One impact of a neutral 66 eV Ar atom on (0001) plane of graphite (incident along the normal, on a line that passes 0.70 Å from C at the top and 0.72 Å from C at the top, slab at 0 K) was studied in RPBE molecular dynamics (remark: not checked against measurements; the slab relaxed to another structure in this functional; one trajectory, not a mean), where its Ar projectile depth at deepest penetration (from the topmost host atom, positive downward) equals 6.38 Å and its greatest recoil energy of any of the slab's atoms equals 11.91 eV.
One impact of a neutral 50 eV Ar atom on clean (100) surface of silicon with buckled dimers in a p(2×2) arrangement (impact along the surface normal, target point offset 0.1 Å from the highest Si, lateral distances 0.10 Å to top Si and 1.82 Å to subsurface Si (1.4 Å deep), substrate temperature 0 K) was studied in r2SCAN molecular dynamics (remark: one trajectory, not a mean), where its Ar projectile depth at deepest penetration (from the topmost host atom, positive downward) equals 0.54 Å, its nearest approach of the impinging particle to any silicon atom equals 1.35 Å and its maximum Si recoil energy in the slab equals 42.29 eV.
Within r2SCAN molecular dynamics, one impact of a neutral 25 eV Ar atom on HfO2(-111) (monoclinic, fluorinated, 18.3 F/nm²) (incident along the normal, on a line that passes 1.14 Å from F 1.0 Å above the top and 1.30 Å from Hf 0.5 Å below the top, slab at 0 K) (remark: one trajectory, not a mean) is found to have an Ar projectile depth at deepest penetration (from the topmost host atom, positive downward) of -0.43 Å, a nearest approach of the impinging particle to any fluorine atom of 1.73 Å, a nearest approach of the impinging particle to any hafnium atom of 2.01 Å, a nearest approach of the impinging particle to any oxygen atom of 2.00 Å, a maximum O recoil energy in the slab of 1.40 eV and a maximum Hf recoil energy in the slab of 1.79 eV.